DFT results

When Ga3B2NAs4 (R3m) (on the lattice of Ga3B2NP4) is calculated with optB86b-vdW, the density of states N(E) averaged over approximately E<sub>F</sub> ± 0.2 eV is 0.085 states/eV per atom.

We ran r2SCAN+D3(BJ) on Sb<sub>2</sub>S<sub>2</sub>Te (R-3m) (-1.5% isotropic strain within the (0001) plane) and found that its out-of-plane strain normal to (0001) is 1.556 %.

We ran DFT-LDA on RuHf<sub>2</sub>N<sub>3</sub> (I4/mmm) and found that its formation energy per atom is -1.46 eV per atom.

We ran DFT-LDA on SnCl<sub>3</sub> (R-3) and found that its formation energy per atom is -1.01 eV per atom.

When NaAg2TlCl6 (R3) is calculated with WC (remark: doubtful), the hole effective mass (harmonic mean over directions) is 1.697 mₑ.

We ran DFT (PBEsol) on AgKCsSb (P2<sub>1</sub>/m) (-1.2% isotropic strain within the (001) plane) (remark: without LO-TO splitting) and found that its maximum zone-center phonon frequency (no LO-TO splitting) is 197 1/cm.

When Al<sub>3</sub>In<sub>3</sub>Sb<sub>2</sub>As<sub>4</sub> (P3m1) (-3% isotropic strain within the (11-20) plane) is calculated with DFT (PBEsol), the total energy per atom referenced to zero strain is 17.66 meV per atom and the average of the two in-plane principal stresses (tension taken as positive) is -3.456 GPa.

We ran DFT (PBEsol) on Ga<sub>6</sub>InAs<sub>5</sub>Sb<sub>2</sub> (Imm2) and found that its formation energy per atom is -0.21 eV per atom.

When AlBNP (P3m1) (-1% strain applied along the [1-100] axis) is calculated with DD-PBE0, the computed smallest valence-to-conduction band gap at the same k-point is 2.151 eV.

When SnAg<sub>2</sub>MgSe<sub>4</sub> (I-42m) (under biaxial strain of +1% in the (100) plane, other dimensions fixed) is calculated with SevenNet-l3i5+D3(BJ) (machine-learned potential), the total energy per atom referenced to zero strain is 1.739 meV per atom and the average of the two in-plane principal stresses (tension taken as positive) is 0.999 GPa.

When Al<sub>5</sub>AsSb<sub>4</sub> (R3m) is calculated with PET-MAD-S 1.6 (machine-learned potential), the bulk elastic modulus is 54 GPa.

When AlIr<sub>2</sub>TiY (I-4m2) is calculated with DFT (PBEsol), the formation energy per atom is -0.84 eV per atom.

When Mo3Ir (Pm-3n) is calculated with r2SCAN meta-GGA, the minimum optical phonon frequency ω<sub>min</sub> at the Γ point (imaginary modes negative) is 86.19 1/cm.

We ran r2SCAN meta-GGA on Cd<sub>5</sub>Mg<sub>2</sub>S<sub>7</sub> (R3m) and found that its minimum optical phonon frequency ω<sub>min</sub> at the Γ point (imaginary modes negative) is 23.88 1/cm.

We ran vdW-DF-cx on Ti3NbN4 (Pm-3m) (remark: doubtful: it includes the strain energy of another functional's geometry) and found that its formation energy per atom is -2.00 eV per atom.

We ran r2SCAN meta-GGA on In<sub>4</sub>P<sub>3</sub>Te (Pm-3m) and found that its mass per unit volume is 6.116 g/cm3, its mean nearest-neighbor separation is 2.847 angstrom, its length of lattice vector a is 5.694 angstrom, its mean interatomic distance between tellurium and its 6 nearest neighbouring atoms is 2.847 angstrom and its mean interatomic distance between phosphorus and its 6 nearest neighbouring atoms is 2.847 angstrom.

We ran HISS on B<sub>2</sub>AsP (P-4m2) and found that its computed band gap is 2.15 eV.

We ran r2SCAN+SOC on SrBaF<sub>2</sub> (C2/m) and found that its average volume per atom is 28.4 Å³/atom.

When As<sub>3</sub>AlN<sub>3</sub>Sb (Cm) is calculated with PET-MAD-S 1.6 (machine-learned potential) (remark: without LO-TO splitting), the maximum zone-center phonon frequency (no LO-TO splitting) is 822 1/cm.

We ran HSE06 hybrid DFT on Pt<sub>2</sub>SrBaGe<sub>6</sub> (Amm2) (-1.5% strain applied along the [001] axis) and found that its density of states N(E) averaged over approximately E<sub>F</sub> ± 0.2 eV is 0.286 states/eV per atom.

We ran HSE06 hybrid DFT on InAlGa2As4 (Amm2) and found that its minimum optical phonon frequency ω<sub>min</sub> at the Γ point (imaginary modes negative) is 52.13 1/cm.

When scheelite-type MoCaO<sub>4</sub> (+3% strain applied along the [110] axis) is calculated with HSE06 hybrid DFT, the minimum optical phonon frequency ω<sub>min</sub> at the Γ point (imaginary modes negative) is 118.2 1/cm.

We ran DFT (PBEsol) on Ga<sub>4</sub>Pb<sub>3</sub>SrO<sub>10</sub> (P1) and found that its bulk elastic modulus is 121 GPa.

When PtIrMoTa (Pmmm) is calculated with DFT (PBEsol), the average volume per atom is 15.2 Å³/atom.

We ran DFT (PBEsol) on ZrHf<sub>2</sub>S<sub>6</sub> (Cm) (-1% strain applied along the [100] axis) and found that its total energy per atom referenced to zero strain is 0.630 meV per atom and its σ<sub>uniaxial</sub> (tensile > 0) is -0.915 GPa.

We ran DFT (PBEsol) on BeZnB (F-43m) and found that its minimum optical phonon frequency ω<sub>min</sub> at the Γ point (imaginary modes negative) is 344.8 1/cm, its EPC constant λ is 0.492 and its mean free path of electrons at 300 K is 12.03 nm.

When AlIn<sub>3</sub>PAs<sub>3</sub> (Pmm2) (at p = 2 GPa) is calculated with DFT-LDA (remark: without LO-TO splitting), the maximum zone-center phonon frequency (no LO-TO splitting) is 403 1/cm.

When Ni<sub>2</sub>CoZr<sub>3</sub>Si<sub>3</sub> (P-62m) is calculated with DFT (PBEsol), the density of states N(E) averaged over approximately E<sub>F</sub> ± 0.2 eV is 0.552 states/eV per atom, the G<sub>VRH</sub> is 87.09 GPa, the polycrystalline Young's modulus (Hill) is 224.9 GPa, the elastic stiffness coefficient c<sub>11</sub> is 277.8 GPa, the elastic stiffness coefficient c<sub>12</sub> is 106.0 GPa and the elastic stiffness coefficient c<sub>13</sub> is 148.3 GPa.

When Pd<sub>3</sub>Mg<sub>2</sub>Sb (P-3m1) (-2.4% isotropic strain within the (0001) plane) is calculated with HSE06 hybrid DFT, the computed band gap is 0.00 eV.

When SnSiGe<sub>2</sub> (Pm) is calculated with DFT (PBEsol), the average volume per atom is 24.9 Å³/atom.

We ran HSE06 hybrid DFT on Mg3AgGa2Al3 (P-62m) and found that its formation energy per atom is -0.13 eV per atom.

We ran rVV10 on 1T-PtSe2 (P-3m1) (+1.5% uniaxial strain along [11-20], other dimensions held) (remark: without LO-TO splitting) and found that its maximum zone-center phonon frequency (no LO-TO splitting) is 204 1/cm.